TiCr2S6 (C2/m), -1.5% uniaxial strain along [010]
functional: rVV10
net moment: 0.48 μB/atom

MgIn3 (Pm-3m, No. 221)
functional: DFT (LDA)
remark: doubtful
mean Fermi velocity: 12.96 10⁵ m/s

palladium monogermanide (PdGe) (P63/mmc, No. 194)
functional: AM05
density of states within about 0.2 eV of the Fermi level: 0.409 states/eV per atom
mean Fermi velocity: 8.153 10⁵ m/s

Sr2PtAuGa12 (I4/mmm), +3% biaxial strain in the (100) plane, other dimensions held
functional: DFT (r2SCAN)
mean distance to the nearest neighbour: 2.694 Å
shortest distance from Au to its first shell of neighbours: 2.712 Å
longest distance from Au to its first shell of neighbours: 2.712 Å